Simulation summary

Crystal & Symmetry & Case & Functional & Remark & ΔE$_f$ relative to the most stable C site (Al-rich limit set by E$_f$ = 0 for a native defect) [eV] & ΔE$_f$ relative to the most stable C site (La-rich limit set by E$_f$ = 0 for a native defect) [eV] & Formation energy relative to the most stable C site, at the midpoint of the chemical potential range [eV] \\
\hline
Al$_2$La & Fd$\bar{3}$m & V$_{\mathrm{La}}$–C$_{\mathrm{i}}$ pair & PBEsol & not checked against measurements; a host atom left its site as it relaxed & 0.01 & 2.40 & 1.20 \\